Simulation summary

Calculations on GeSiO4 (#150) (P321-type order, 25% pairs of dissimilar atoms) with DFT (r2SCAN) yield an energy per atom referenced to the P63 atomic arrangement of -8.655 meV per atom.